loss of one H atom from adsorbed CH2NH to the Ru(10-15) surface, leaving CHNH* and H*; rev-vdW-DF2 (remark: not checked against measurements); energy of reaction with all species adsorbed separately: -0.42 eV
loss of one F atom from adsorbed MoF2 to the Mo(110) surface, leaving MoF* and F*; RPBE//rev-vdW-DF2 (remark: this method puts whole depositions too far uphill); energy of reaction with all species adsorbed separately: 0.15 eV